Simulation summary

r2SCAN gives Ni3MnCr8 [#12] a bulk modulus of 128 GPa.